Calculated properties

formula; system; method; remark; transition level above valence band of Al0.25Ga0.75N (0/-1) [eV]
an N dangling bond (backed by two Si) near the interface of Si3N4 on the polar faces of Al0.25Ga0.75N; 1.8 Å into the amorphous Si3N4 from interface 2, the N face, (000-1), of Al0.25Ga0.75N against Si3N4; HSE06; "one site in one model; this method missed its lab check"; 1.63